With optB88-vdW, we obtain for a neutral Sr interstitial (Sr$_{i}$) in SrScSb (P4/nmm) (supercell size: 24 atoms) a density of states within about 0.4 eV of the Fermi level of 1.084 states/eV per atom.